LaPdO2F (space group Pnma) by r2SCAN → calculated minimum direct band gap 0.72 eV
LiAu₂I₃ (lithium gold iodide) (space group C222₁) by r²SCAN+rVV10 → ΔEf -0.39 eV/atom
SrCaPd₁₀H (strontium calcium palladium hydride) (space group Cmmm) by r²SCAN+rVV10, from the Fermi surface → average plasma frequency ωp 3.72 eV
GeBrCl (space group P3m1) by r²SCAN+D4 → ΔEf -0.70 eV/atom